{"formula": "gas-phase reaction [Sn(OH)4]2 → 2 Sn(OH)4", "xc": "a collision-limit estimate on r2SCAN-D4//PBE0-D3(BJ)", "remark": "not checked against measurements", "log10 of an upper bound on the high-pressure rate constant in s⁻¹ at 200 °C": 5.8, "log10 of an upper bound on the high-pressure rate constant in s⁻¹ at 300 °C": 8.3, "log10 of an upper bound on the high-pressure rate constant in s⁻¹ at 400 °C": 10.1}
{"formula": "gas-phase reaction Pb(NMe2)2 → Pb(NMe2) + NMe2", "xc": "a collision-limit estimate on ωB97M(2)//PBE0-D3(BJ)", "remark": "not checked against measurements", "log10 of an upper bound on the high-pressure rate constant in s⁻¹ at 200 °C": -2.6, "log10 of an upper bound on the high-pressure rate constant in s⁻¹ at 300 °C": 1.2, "log10 of an upper bound on the high-pressure rate constant in s⁻¹ at 400 °C": 3.8}
{"formula": "the gas-phase reaction Cu(nacnac)(py) → Cu(nacnac) + pyridine", "case": "nacnac: N,N'-dimethyl-2,4-pentanediiminato, py: pyridine", "xc": "a collision-limit estimate on ωB97M(2)//PBE0-D3(BJ)", "remark": "not checked against measurements", "log10 of an upper bound on the high-pressure rate constant in s⁻¹ at 200 °C": 7.2, "log10 of an upper bound on the high-pressure rate constant in s⁻¹ at 300 °C": 9.2, "log10 of an upper bound on the high-pressure rate constant in s⁻¹ at 400 °C": 10.5}
{"formula": "gas-phase reaction SiF(OH)3 → Si(OH)3 + F", "xc": "a collision-limit estimate on ωB97M-V//PBE0-D3(BJ)", "remark": "not checked against measurements", "log10 of an upper bound on the high-pressure rate constant in s⁻¹ at 200 °C": -58.4, "log10 of an upper bound on the high-pressure rate constant in s⁻¹ at 300 °C": -45.2, "log10 of an upper bound on the high-pressure rate constant in s⁻¹ at 400 °C": -35.9}
{"formula": "the gas-phase reaction [InCl2Br]2 → 2 InCl2Br", "xc": "a collision-limit estimate on r2SCAN-D4//PBE0-D3(BJ)", "remark": "not checked against measurements", "log10 of an upper bound on the high-pressure rate constant in s⁻¹ at 200 °C": 5.3, "log10 of an upper bound on the high-pressure rate constant in s⁻¹ at 300 °C": 7.8, "log10 of an upper bound on the high-pressure rate constant in s⁻¹ at 400 °C": 9.5}
{"formula": "the gas-phase reaction Sc(MeCp)3 → Sc(MeCp)2 + MeCp", "xc": "a collision-limit estimate on PBE0-D3(BJ)", "remark": "not checked against measurements", "log10 of an upper bound on the high-pressure rate constant in s⁻¹ at 200 °C": -9.8, "log10 of an upper bound on the high-pressure rate constant in s⁻¹ at 300 °C": -4.4, "log10 of an upper bound on the high-pressure rate constant in s⁻¹ at 400 °C": -0.6}
{"formula": "gas-phase reaction Si(CH2Ph)(OMe)3 → Si(OMe)3 + CH2Ph", "xc": "a collision-limit estimate on ωB97M(2)//PBE0-D3(BJ)", "remark": "not checked against measurements", "log10 of an upper bound on the high-pressure rate constant in s⁻¹ at 200 °C": -19.9, "log10 of an upper bound on the high-pressure rate constant in s⁻¹ at 300 °C": -12.9, "log10 of an upper bound on the high-pressure rate constant in s⁻¹ at 400 °C": -7.9}
{"formula": "gas-phase reaction Fe(acac)3 → Fe(acac)2 + acac", "case": "acac: acetylacetonato", "xc": "a collision-limit estimate on ωB97M-V//PBE0-D3(BJ)", "remark": "not checked against measurements; a ground state's spin is unsure", "log10 of an upper bound on the high-pressure rate constant in s⁻¹ at 200 °C": -2.1, "log10 of an upper bound on the high-pressure rate constant in s⁻¹ at 300 °C": 1.8, "log10 of an upper bound on the high-pressure rate constant in s⁻¹ at 400 °C": 4.6}
{"formula": "gas-phase reaction NiCl2(NCMe) → NiCl2 + MeCN", "case": "NCMe: acetonitrile", "xc": "a collision-limit estimate on ωB97M(2)//PBE0-D3(BJ)", "remark": "not checked against measurements", "log10 of an upper bound on the high-pressure rate constant in s⁻¹ at 200 °C": 5.4, "log10 of an upper bound on the high-pressure rate constant in s⁻¹ at 300 °C": 7.1, "log10 of an upper bound on the high-pressure rate constant in s⁻¹ at 400 °C": 8.3}
{"formula": "gas-phase reaction GeCl2(NH2)2 → GeCl(NH2)2 + Cl", "xc": "a collision-limit estimate on r2SCAN-D4//PBE0-D3(BJ)", "remark": "not checked against measurements", "log10 of an upper bound on the high-pressure rate constant in s⁻¹ at 200 °C": -25.7, "log10 of an upper bound on the high-pressure rate constant in s⁻¹ at 300 °C": -18.2, "log10 of an upper bound on the high-pressure rate constant in s⁻¹ at 400 °C": -12.9}
{"formula": "gas-phase reaction [Li(NH2)]2 → 2 Li(NH2)", "xc": "a collision-limit estimate on ωB97M(2)//PBE0-D3(BJ)", "remark": "not checked against measurements", "log10 of an upper bound on the high-pressure rate constant in s⁻¹ at 200 °C": -10.0, "log10 of an upper bound on the high-pressure rate constant in s⁻¹ at 300 °C": -5.2, "log10 of an upper bound on the high-pressure rate constant in s⁻¹ at 400 °C": -1.8}
{"formula": "gas-phase reaction GeMeCl3 → GeMeCl2 + Cl", "xc": "a collision-limit estimate on PBE0-D3(BJ)", "remark": "not checked against measurements", "log10 of an upper bound on the high-pressure rate constant in s⁻¹ at 200 °C": -25.1, "log10 of an upper bound on the high-pressure rate constant in s⁻¹ at 300 °C": -17.6, "log10 of an upper bound on the high-pressure rate constant in s⁻¹ at 400 °C": -12.4}
{"formula": "gas-phase reaction [Sn(NEtMe)2]2 → 2 Sn(NEtMe)2", "xc": "a collision-limit estimate on ωB97M-V//PBE0-D3(BJ)", "remark": "not checked against measurements", "log10 of an upper bound on the high-pressure rate constant in s⁻¹ at 200 °C": 5.3, "log10 of an upper bound on the high-pressure rate constant in s⁻¹ at 300 °C": 7.8, "log10 of an upper bound on the high-pressure rate constant in s⁻¹ at 400 °C": 9.6}
{"formula": "the gas-phase reaction TePh2 → TePh + Ph", "xc": "a collision-limit estimate on r2SCAN-D4//PBE0-D3(BJ)", "remark": "not checked against measurements", "log10 of an upper bound on the high-pressure rate constant in s⁻¹ at 200 °C": -7.8, "log10 of an upper bound on the high-pressure rate constant in s⁻¹ at 300 °C": -3.1, "log10 of an upper bound on the high-pressure rate constant in s⁻¹ at 400 °C": 0.2}
{"formula": "gas-phase reaction SnMe3Ph → SnMe3 + Ph", "xc": "a collision-limit estimate on CCSD(T)//PBE0-D3(BJ)", "remark": "not checked against measurements", "log10 of an upper bound on the high-pressure rate constant in s⁻¹ at 200 °C": -18.5, "log10 of an upper bound on the high-pressure rate constant in s⁻¹ at 300 °C": -12.0, "log10 of an upper bound on the high-pressure rate constant in s⁻¹ at 400 °C": -7.4}
{"formula": "gas-phase reaction [GaMe2(NH2)]2 → 2 GaMe2(NH2)", "xc": "a collision-limit estimate on ωB97M-V//PBE0-D3(BJ)", "remark": "not checked against measurements", "log10 of an upper bound on the high-pressure rate constant in s⁻¹ at 200 °C": 0.7, "log10 of an upper bound on the high-pressure rate constant in s⁻¹ at 300 °C": 4.1, "log10 of an upper bound on the high-pressure rate constant in s⁻¹ at 400 °C": 6.5}
{"formula": "gas-phase reaction MgCl(OtBu) → MgCl + OtBu", "xc": "a collision-limit estimate on PBE0-D3(BJ)", "remark": "not checked against measurements", "log10 of an upper bound on the high-pressure rate constant in s⁻¹ at 200 °C": -22.7, "log10 of an upper bound on the high-pressure rate constant in s⁻¹ at 300 °C": -15.5, "log10 of an upper bound on the high-pressure rate constant in s⁻¹ at 400 °C": -10.4}
{"formula": "gas-phase reaction CrO2F2 → CrO2F + F", "xc": "a collision-limit estimate on ωB97M(2)//PBE0-D3(BJ)", "remark": "not checked against measurements", "log10 of an upper bound on the high-pressure rate constant in s⁻¹ at 200 °C": -32.9, "log10 of an upper bound on the high-pressure rate constant in s⁻¹ at 300 °C": -24.0, "log10 of an upper bound on the high-pressure rate constant in s⁻¹ at 400 °C": -17.8}
{"formula": "the gas-phase reaction [Hf(OMe)4]2 → 2 Hf(OMe)4", "xc": "a collision-limit estimate on PBE0-D3(BJ)", "remark": "not checked against measurements", "log10 of an upper bound on the high-pressure rate constant in s⁻¹ at 200 °C": 4.1, "log10 of an upper bound on the high-pressure rate constant in s⁻¹ at 300 °C": 6.5, "log10 of an upper bound on the high-pressure rate constant in s⁻¹ at 400 °C": 8.2}
{"formula": "gas-phase reaction Ga(NH2)2(NMe2) → Ga(NH2)2 + NMe2", "xc": "a collision-limit estimate on ωB97M-V//PBE0-D3(BJ)", "remark": "not checked against measurements", "log10 of an upper bound on the high-pressure rate constant in s⁻¹ at 200 °C": -15.3, "log10 of an upper bound on the high-pressure rate constant in s⁻¹ at 300 °C": -9.3, "log10 of an upper bound on the high-pressure rate constant in s⁻¹ at 400 °C": -5.1}
{"formula": "gas-phase reaction Ti(nBu)Cl3 → TiCl3 + nBu", "xc": "a collision-limit estimate on r2SCAN-D4//PBE0-D3(BJ)", "remark": "not checked against measurements", "log10 of an upper bound on the high-pressure rate constant in s⁻¹ at 200 °C": -4.0, "log10 of an upper bound on the high-pressure rate constant in s⁻¹ at 300 °C": 0.1, "log10 of an upper bound on the high-pressure rate constant in s⁻¹ at 400 °C": 3.0}
{"formula": "gas-phase reaction Ni(nacnac)2 → Ni(nacnac) + nacnac", "case": "nacnac: N,N'-dimethyl-2,4-pentanediiminato", "xc": "a collision-limit estimate on ωB97M-V//PBE0-D3(BJ)", "remark": "not checked against measurements", "log10 of an upper bound on the high-pressure rate constant in s⁻¹ at 200 °C": -18.8, "log10 of an upper bound on the high-pressure rate constant in s⁻¹ at 300 °C": -11.9, "log10 of an upper bound on the high-pressure rate constant in s⁻¹ at 400 °C": -7.0}
{"formula": "gas-phase reaction Fe(OAc)3 → Fe(OAc)2 + OAc", "xc": "a collision-limit estimate on PBE0-D3(BJ)", "remark": "not checked against measurements", "log10 of an upper bound on the high-pressure rate constant in s⁻¹ at 200 °C": -10.0, "log10 of an upper bound on the high-pressure rate constant in s⁻¹ at 300 °C": -4.8, "log10 of an upper bound on the high-pressure rate constant in s⁻¹ at 400 °C": -1.2}
{"formula": "gas-phase reaction ZnMe(dmae) → ZnMe + dmae", "case": "dmae: 2-dimethylaminoethoxo", "xc": "a collision-limit estimate on r2SCAN-D4//PBE0-D3(BJ)", "remark": "not checked against measurements", "log10 of an upper bound on the high-pressure rate constant in s⁻¹ at 200 °C": -21.7, "log10 of an upper bound on the high-pressure rate constant in s⁻¹ at 300 °C": -14.5, "log10 of an upper bound on the high-pressure rate constant in s⁻¹ at 400 °C": -9.5}
{"formula": "gas-phase reaction MgCl(NHtBu) → MgCl + NHtBu", "xc": "a collision-limit estimate on r2SCAN-D4//PBE0-D3(BJ)", "remark": "not checked against measurements", "log10 of an upper bound on the high-pressure rate constant in s⁻¹ at 200 °C": -14.4, "log10 of an upper bound on the high-pressure rate constant in s⁻¹ at 300 °C": -8.6, "log10 of an upper bound on the high-pressure rate constant in s⁻¹ at 400 °C": -4.6}
{"formula": "gas-phase reaction [GaCl2(OH)]2 → 2 GaCl2(OH)", "xc": "a collision-limit estimate on ωB97M(2)//PBE0-D3(BJ)", "remark": "not checked against measurements", "log10 of an upper bound on the high-pressure rate constant in s⁻¹ at 200 °C": -1.9, "log10 of an upper bound on the high-pressure rate constant in s⁻¹ at 300 °C": 2.0, "log10 of an upper bound on the high-pressure rate constant in s⁻¹ at 400 °C": 4.7}
{"formula": "gas-phase reaction Ta(iPr)Cl4 → TaCl4 + iPr", "xc": "a collision-limit estimate on ωB97M-V//PBE0-D3(BJ)", "remark": "not checked against measurements", "log10 of an upper bound on the high-pressure rate constant in s⁻¹ at 200 °C": -1.4, "log10 of an upper bound on the high-pressure rate constant in s⁻¹ at 300 °C": 2.2, "log10 of an upper bound on the high-pressure rate constant in s⁻¹ at 400 °C": 4.8}
{"formula": "gas-phase reaction GaH2Ph → GaH2 + Ph", "xc": "a collision-limit estimate on PBE0-D3(BJ)", "remark": "not checked against measurements", "log10 of an upper bound on the high-pressure rate constant in s⁻¹ at 200 °C": -20.4, "log10 of an upper bound on the high-pressure rate constant in s⁻¹ at 300 °C": -13.7, "log10 of an upper bound on the high-pressure rate constant in s⁻¹ at 400 °C": -9.0}
{"formula": "gas-phase reaction BeI2 → BeI + I", "xc": "a collision-limit estimate on CCSD(T)//PBE0-D3(BJ)", "remark": "not checked against measurements", "log10 of an upper bound on the high-pressure rate constant in s⁻¹ at 200 °C": -26.1, "log10 of an upper bound on the high-pressure rate constant in s⁻¹ at 300 °C": -18.7, "log10 of an upper bound on the high-pressure rate constant in s⁻¹ at 400 °C": -13.5}
{"formula": "gas-phase reaction InCl2(dmae) → InCl2 + dmae", "case": "dmae: 2-dimethylaminoethoxo", "xc": "a collision-limit estimate on r2SCAN-D4//PBE0-D3(BJ)", "remark": "not checked against measurements", "log10 of an upper bound on the high-pressure rate constant in s⁻¹ at 200 °C": -17.4, "log10 of an upper bound on the high-pressure rate constant in s⁻¹ at 300 °C": -10.8, "log10 of an upper bound on the high-pressure rate constant in s⁻¹ at 400 °C": -6.1}
{"formula": "gas-phase reaction InH2(hmds) → InH2 + hmds", "case": "hmds: bis(trimethylsilyl)amido", "xc": "a collision-limit estimate on CCSD(T)//PBE0-D3(BJ)", "remark": "not checked against measurements", "log10 of an upper bound on the high-pressure rate constant in s⁻¹ at 200 °C": -19.8, "log10 of an upper bound on the high-pressure rate constant in s⁻¹ at 300 °C": -13.0, "log10 of an upper bound on the high-pressure rate constant in s⁻¹ at 400 °C": -8.3}
{"formula": "gas-phase reaction Si(OMe)3(SH) → Si(OMe)3 + SH", "xc": "a collision-limit estimate on CCSD(T)//PBE0-D3(BJ)", "remark": "not checked against measurements", "log10 of an upper bound on the high-pressure rate constant in s⁻¹ at 200 °C": -26.8, "log10 of an upper bound on the high-pressure rate constant in s⁻¹ at 300 °C": -19.0, "log10 of an upper bound on the high-pressure rate constant in s⁻¹ at 400 °C": -13.6}